With r2SCAN + SOC, we obtain for the Fe-Pd-Pt compound Fe2Pd8Pt in C2/m, no. 12 an orbital moment per Fe atom for M ∥ [−0.45 0 1] of 0.060 Bohr magnetons, an orbital moment per Pt atom for M ∥ [−0.45 0 1] of 0.120 Bohr magnetons, an orbital moment μL of Fe for b-axis magnetisation of 0.057 Bohr magnetons and an orbital moment μL of Pt for b-axis magnetisation of 0.141 Bohr magnetons.

Calculations on the 197Au Mössbauer spectrum of Au-Zn-Al compound AuZnAl4 in P4/mmm, no. 123 with r2SCAN meta-GGA yield a quadrupole splitting ΔEQ of Au of 0.22 mm/s.